First-principles data

SevenNet-l3i5 (machine-learned potential) gives Tl$_{4}$S$_{5}$Te (I4/m) a lowest optical-branch frequency at the BZ center (negative for an imaginary mode) of -153.4 1/cm. PBEsol predicts that MoFe2Pt (I-4m2) has a lowest optical-branch frequency at the BZ center (negative for an imaginary mode) of 162.1 1/cm.